Crystal & System & Method & Remark & Formation energy at the electrode's Fermi level (against O2 molecules) [eV] & Scavenging energy to move this site's O into the electrode (negative if favourable) (on an inner site of the electrode's N, which is pushed towards the interface or into it) [eV] & Scavenging energy to move this site's O into the electrode (negative if favourable) (in a vacancy of N that the electrode already has) [eV] & Energy to move this site's O to the nearer interface (negative if favourable) [eV] \\
\hline
oxygen vacancy in TiN(001)/m-HfO$_2$(010)/TiN(001) stack with 3.7 extra O atoms per nm² & d = 2.0 Å from the electrode's outermost plane, interface 1, 2 Hf + 1 Ti coordination, 9.4×10¹³ cm^-2 & DFT-r2SCAN & one site in one model; only metastable here; includes a wider rearrangement of the stack; not checked against measurements & 6.06 & 6.98 & 1.71 & 3.74 \\